Calculated properties

When YTi₆S₁₃Cl (R3) is calculated with HSE06+D3, the ΔH_f is -1.50 eV per atom. We ran r2SCAN+rVV10 on Cs2PtSn3 (P-62m) and found that its ΔH_f is -0.35 eV per atom. We ran r2SCAN on CoPt₃Al₄ (Im-3m) and found that its ΔH_f is -0.89 eV per atom. We ran r2SCAN on Ta₂Co₉Ga (P-3m1) and found that its ΔH_f is -0.02 eV per atom.